O dangling bond (backed by one Si) with added H near the interface of SiO2 on Si(001) (model 3), 5.4 Å into the amorphous SiO2 from interface 1 by HSE (remark: one site in one model; a lower structure may be missing; this method missed its lab check) -> binding energy (positive if bound) relative to interstitial H 5.4 Å into the amorphous SiO2 (Fermi level at the VBM of Si) 3.55 eV, binding energy (positive if bound) relative to interstitial H 5.4 Å into the amorphous SiO2 (Fermi level at mid-gap of Si) 3.55 eV, binding energy (positive if bound) relative to interstitial H 5.4 Å into the amorphous SiO2 (Fermi level at the CBM of Si) 3.54 eV